Compound  Symmetry  Method  Theoretical least direct gap [eV]
HgPSeS2  P-1  HSE06  2.33
BiKOCl₂  #63  r²SCAN  3.77